Task: estimate the DFT (r2SCAN) result for Sc3 Sn1 (space group Pm$\bar{3}$m).
Answer: volume 23.0 Å³ per atom

Task: estimate the DFT (r2SCAN) result for Hf1 O6 Ru1 Sr2 (space group Fm$\bar{3}$m).
Answer: bulk modulus 183 GPa

Q: What does DFT (r2SCAN) give for Al2 Hf1 Mg1 Pt2 (space group P$\bar{3}$m1)?
A: The absorption of a small sphere in water (400 to 700 nm) is 18 μm²/μm³ and the absorption of a small sphere in water (700 to 1350 nm) is 7.5 μm²/μm³.

Task: estimate the DFT (r2SCAN) result for N1 Sc3 Sn1 (space group Cmmm).
Answer: shear modulus 71.1 GPa, Young's modulus 174 GPa, Poisson ratio 0.22, density 4.94 g/cm³, hydrostatic bulk modulus 105 GPa and universal anisotropy index 0.25

Q: What does DFT (r2SCAN) give for Y2Co5Ge4 (space group Fmmm)?
A: The states at the Fermi level per eV per atom of its element (Y 4d) is 0.51, the states at the Fermi level per eV per atom of its element (Co 3d) is 0.45, the states at the Fermi level per eV per atom of its element (Ge 4s) is 0.015 and the states at the Fermi level per eV per atom of its element (Ge 4p) is 0.20.

Task: estimate the DFT (r2SCAN) result for TaMoGaC (space group P-6m2).
Answer: plasma frequency 4.58 eV, rms Fermi velocity 5.53 ×10⁵ m/s, resistivity times mean free path 13.6 ×10⁻¹⁶ Ω m², lowest plasma frequency 2.40 eV, highest plasma frequency 5.35 eV and resistivity times mean free path along best axis 10.2 ×10⁻¹⁶ Ω m²

Task: estimate the DFT (r2SCAN) result for hcp Gd.
Answer: interband ε2 (0.5 eV) 12, interband ε2 (0.75 eV) 29, interband ε2 (1 eV) 38, interband ε2 (1.25 eV) 33, interband ε2 (1.5 eV) 22 and interband ε2 (2 eV) 17

Q: What does DFT (r2SCAN) give for Ni1 S3 Sr1 Zr1 (space group Cmcm)?
A: The interband ε2 (0.5 eV) is 4.8, the interband ε2 (0.75 eV) is 4.6, the interband ε2 (1 eV) is 4.9, the interband ε2 (1.25 eV) is 4.7, the interband ε2 (1.5 eV) is 9.0 and the interband ε2 (2 eV) is 12.

Task: estimate the r2SCAN with spin–orbit coupling result for SrIn2I4 (space group C2/m).
Answer: valence spin splitting 0.00 meV, valence spin splitting coefficient α 0.00 eV Å, conduction spin splitting 0.00 meV and conduction spin splitting coefficient α 0.00 eV Å

Task: estimate the DFT (r2SCAN) result for Hf1 Ir1 Mg1 Pt1 (space group I$\bar{4}$m2).
Answer: reflectance (450 nm) 41 %, reflectance (550 nm) 53 %, reflectance (633 nm) 66 % and reflectance (650 nm) 67 %

Task: estimate the DFT (r2SCAN) result for Cr1 Sc1 W1 (space group Imma).
Answer: net moment 0.00 μB per atom

Task: estimate the DFT (r2SCAN) result for Ga1 Ir1 La2 Ni1 (space group P4/nmm).
Answer: energy of formation -0.64 eV per atom

Task: estimate the DFT (r2SCAN) result for C2 Cr1 Ga2 Nb3 (space group P3m1).
Answer: states at the Fermi level per eV per atom of its element (Nb 4d) 0.71, states at the Fermi level per eV per atom of its element (Cr 3d) 0.62, states at the Fermi level per eV per atom of its element (Ga 4s) 0.008, states at the Fermi level per eV per atom of its element (Ga 4p) 0.11 and states at the Fermi level per eV per atom of its element (C 2p) 0.060

Q: What does DFT (r2SCAN) give for Ag3 Au2 Y4 (space group P$\bar{3}$m1)?
A: The energy of formation is -0.52 eV per atom.

Task: estimate the DFT (r2SCAN) result for Al12 Ce3 Ru4 (space group P6$_3$/mmc).
Answer: nearest neighbours (Ru–Al) 2.38 Å and nearest neighbours (Ce–Al) 2.97 Å

Task: estimate the DFT (r2SCAN) result for Pd12 Ti3 Zn1 (space group P4/mmm).
Answer: mean Bader basin volume (Ti) 9.5 Å³, mean Bader basin volume (Pd) 16.3 Å³ and mean Bader basin volume (Zn) 11.7 Å³

Q: What does r2SCAN+rVV10 shifted to the HSE06 gap give for Bi3 K3 Se8 U1 (space group R$\bar{3}$m)?
A: The refractive index at 589 nm (across c) is 2.90 and the refractive index at 589 nm (along c) is 2.54.

Task: estimate the r2SCAN with spin–orbit coupling result for C$_{12}$H$_{11}$N$_3$O$_4$ (space group P2$_1$).
Answer: valence spin splitting 0.00 meV and conduction spin splitting 0.00 meV

Q: What does DFT (r2SCAN) give for Bi1 F5 Ge1 (space group P1)?
A: The elastic constant (C44) is 14.7 GPa, the elastic constant (C55) is 12.0 GPa, the elastic constant (C66) is 30.4 GPa, the elastic constant (C14) is 4.4 GPa, the elastic constant (C15) is 2.5 GPa and the elastic constant (C16) is -6.0 GPa.

Task: estimate the DFT (r2SCAN) result for Ca5 F1 O12 P3 (space group P6$_3$/m).
Answer: distance to the next valence band 0.00 eV

Q: What does r2SCAN+rVV10 give for Bi4 Ca1 S7 (space group Cm)?
A: The distance to the next valence band is 0.46 eV.

Task: estimate the DFT (r2SCAN) result for Cu1 Ho1 Pb1 Se3 (space group Pnma).
Answer: mean Bader basin volume (Pb) 24.8 Å³, mean Bader basin volume (Ho) 15.7 Å³, mean Bader basin volume (Cu) 14.1 Å³ and mean Bader basin volume (Se) 30.0 Å³

Q: What does DFT (r2SCAN) give for Co1 Fe6 Si1 (space group P4/mmm)?
A: The mean Bader charge (Fe) is 0.08 e, the mean Bader charge (Co) is -0.19 e and the mean Bader charge (Si) is -0.30 e.

Task: estimate the DFT (r2SCAN) result for B2 Ti1 V2 (space group P4/mbm).
Answer: nearest neighbours (B–B) 1.78 Å, nearest neighbours (V–B) 2.28 Å and nearest neighbours (Ti–B) 2.38 Å

Task: estimate the r2SCAN+rVV10 result for CsRb2BiBr6 (space group P21/c).
Answer: field gradient Vzz (Cs) 5.51 ×10²¹ V/m², field gradient's asymmetry (Cs) 0.79, quadrupole coupling size (Cs) 0.457 MHz, highest NQR line (Cs) 0.091 MHz, field gradient Vzz (Rb) 2.80 ×10²¹ V/m² and field gradient's asymmetry (Rb) 0.45

Q: What does DFT (r2SCAN) give for FeRuIrGa (space group F-43m)?
A: The log moment slope with log volume is 0.33 and the hydrostatic bulk modulus is 247 GPa.

Q: What does DFT (r2SCAN) give for F6 Pa1 Zn1 (space group Fm$\bar{3}$m)?
A: The nearest neighbours (Zn–F) is 2.02 Å and the nearest neighbours (Pa–F) is 2.20 Å.

Task: estimate the r2SCAN+rVV10 result for In1 Pu1 S4 Tl2 (space group P2/m).
Answer: sizes of spin moments (with spin-orbit coupling, Pu) 4.48 μB

Q: What does DFT (r2SCAN) give for Al3 Ge2 Ni1 Zr3 (space group P$\bar{6}$2m)?
A: The field gradient Vzz (Zr) is 1.65 ×10²¹ V/m², the field gradient's asymmetry (Zr) is 0.56, the quadrupole coupling size (Zr) is 7.04 MHz, the highest NQR line (Zr) is 2.00 MHz, the field gradient Vzz (Ni) is -3.07 ×10²¹ V/m² and the field gradient's asymmetry (Ni) is 0.00.

Q: What does DFT (r2SCAN) give for Y5Si2As2 (space group Cmce)?
A: The states at the Fermi level per eV per atom of its element (Y 4d) is 1.12, the states at the Fermi level per eV per atom of its element (Si 3p) is 0.11, the states at the Fermi level per eV per atom of its element (As 4s) is 0.011 and the states at the Fermi level per eV per atom of its element (As 4p) is 0.063.

Q: What does DFT (r2SCAN) give for In4 La5 Sc4 (space group I4/m)?
A: The volume is 31.0 Å³ per atom.

Task: estimate the hybrid DFT (HSE06) result for F4 Fr2 O2 Os1 (space group C2/m).
Answer: calculated band gap 3.16 eV